{"formula": "reaction MoH2Cp2* → MoH2(Cp)* + (Cp)* on Mo(110) precovered with 6.8 O per nm²", "case": "in-plane cell area 1.75 nm²", "xc": "RPBE//rev-vdW-DF2", "activation barrier from the adsorbed reactant [eV]": 0.23, "energy of the transition state relative to the gas-phase reactant [eV]": -0.50}
{"formula": "Ru–TMM bond scission on Ru(0001) (Ru(TMM)(CO)* → Ru(CO)* + TMM*)", "case": "tmm: trimethylenemethane", "xc": "r²SCAN+rVV10//rev-vdW-DF2", "remark": "the same calculation in rev-vdW-DF2 missed its lab check; close to its periodic image, so may depend on the cell's size", "activation barrier from the adsorbed reactant [eV]": 0.81}